DFT results

ZnFe2HfO6 (space group R3) (+2.25% shear strain between [0001] and [11-20]) was studied in PBE, where its calculated bandgap equals 0.82 eV.
Within MACE-MPA-0+D3(BJ) (machine-learned potential), MgCd2HgTe4 (space group Cm) (remark: without LO-TO splitting) is found to have a highest Γ-point phonon frequency of 238 1/cm.